Calculated properties

* pristine NiAl (110) facet, Cl atom (bonded to Ta, and to Al of the surface; one of 4 alike) of intact adsorbed TaCl5, coverage 1.08 per nm²: r2SCAN+rVV10 bond length d(Cl-Ta) 2.44 Å, Cl(adsorbate)-Al(surface) bond distance 2.42 Å, height z (z = 0 at the top heavy atom of the adsorbate-free surface) 2.5 Å
* Mo(110), with half a layer of O in threefold hollows (2×1), Cl atom (in Cl4Ta; bonded to Ta, and to Mo of the surface) of reacted TaCl5 (split into Cl4Ta (on Mo and O) and Cl (on Mo)), coverage 0.89 per nm²: r2SCAN+rVV10 (remark: other products may be lower) bond length d(Cl-Ta) 2.46 Å, Cl(adsorbate)-Mo(surface) bond distance 2.56 Å, height z (z = 0 at the top heavy atom of the adsorbate-free surface) 1.5 Å